DFT results

Q: What does rSCAN give for a (1 1 0)-oriented surface of thortveitite-type Cd₂V₂O₇ (10.9 Å film)?
A: The valence band maximum below the vacuum level is 7.58 eV.

Q: What does RPBE give for the (110) surface of InN (space group F-43m) (7.1 Å film)?
A: The valence band maximum below the vacuum level is 5.10 eV.

Task: estimate the HSE06@PBE result for a (10-11)-oriented surface of hexagonal diamond (C) (8.7 Å film, hydrogen-capped).
Answer: valence band maximum below the vacuum level 3.85 eV

Task: estimate the HSE06@PBE result for a (11-20)-oriented surface of GaAlN₂ (space group P3m1, no. 156) (9.4 Å film).
Answer: valence band maximum below the vacuum level 6.72 eV

Q: What does r2SCAN give for a (1 1 0)-oriented surface of zinc-blende GaBi (11.2 Å film)?
A: The valence band maximum below the vacuum level is 4.16 eV.

Task: estimate the PBE0@PBE result for a two-dimensional crystal of W₂S₃Te (space group Pmn2₁, no. 31) (2 layers) (remark: doubtful).
Answer: valence band maximum below the vacuum level 6.34 eV

Q: What does PBEsol give for a (11-20)-oriented surface of InGaSb₂ (space group P3m1, no. 156) (8.9 Å film)?
A: The valence band maximum below the vacuum level is 4.78 eV.

Task: estimate the PBE result for the (11-20) surface of In2NP (space group P3m1) (7.8 Å film).
Answer: valence band maximum below the vacuum level 5.26 eV

Q: What does HSE06@PBE give for a (11-20)-oriented surface of InAlN₂ (space group R3m, no. 160) (5.0 Å film)?
A: The valence band maximum below the vacuum level is 5.75 eV.

Q: What does PBE give for a (11-20)-oriented surface of wurtzite ZnS (space group P6₃mc, no. 186) (3.8 Å film)?
A: The valence band maximum below the vacuum level is 6.33 eV.
As measured, ZnS (phase not stated) has an ionisation energy of 7.5 eV (photothreshold).

Q: What does optB88-vdW give for a two-dimensional crystal of alpha-SnS (1 layer)?
A: The valence band maximum below the vacuum level is 4.88 eV.
Experimentally, SnS (Pnma) has an ionisation energy of 4.71 eV (single crystal, 300 K, XPS).

Q: What does LDA give for a sheet of Bi2Sb2S3Te3 (space group Cm) (1 layer)?
A: The valence band maximum below the vacuum level is 5.42 eV.

Q: What does PBE+D3(BJ) give for a (11-20)-oriented surface of Ga₃SbAs₂ (space group P3m1, no. 156) (4.2 Å film)?
A: The valence band maximum below the vacuum level is 4.98 eV.

Task: estimate the PBE result for a (11-20)-oriented surface of Cs₂PdC₂ (space group P-3m1, no. 164) (5.8 Å film).
Answer: valence band maximum below the vacuum level 1.52 eV

Q: What does PBE0@PBE give for a slab cut parallel to the (110) plane of CsCl (about 8 Å thick)?
A: The valence band maximum below the vacuum level is 6.81 eV.

Task: estimate the r2SCAN result for a two-dimensional crystal of MoO₃-II (2 layers).
Answer: valence band maximum below the vacuum level 8.85 eV
In experiments on MoO3 (Pnma), the ionisation energy is 9.5 eV.